tricarbonyl(2,3-dimethylbutadiene)ruthenium adsorbed on hydroxylated α-Al2O3(0001), with 15.3 bridging OH per nm², molecularly adsorbed at 0.73 per nm² / ωB97M-V//r2SCAN+rVV10 (remark: not checked against measurements) / adsorption energy (negative if bound) -0.81 eV
HfCp(NMe2)3 adsorbed on β-Si3N4(0001) with 6.0 F and 6.0 NH per nm², molecularly adsorbed at 0.67 per nm² / ωB97M-V//r2SCAN+rVV10 (remark: not checked against measurements) / adsorption energy (negative if bound) -0.78 eV
W(CO)6 on p(2×2)-O/Ir(111), 0.25 ML O in fcc hollows, molecularly adsorbed at 0.98 per nm² / vdW-DF2 (remark: not checked against measurements; at best metastable, as a reacted form is lower in r2SCAN+rVV10) / adsorption energy (negative if bound) -0.54 eV
H2/CoSi2(110) with mixed Co/Si termination / r2SCAN+rVV10//rev-vdW-DF2 (remark: the same calculation in rev-vdW-DF2 missed its lab check) / adsorption energy E_ads (negative = bound) -0.52 eV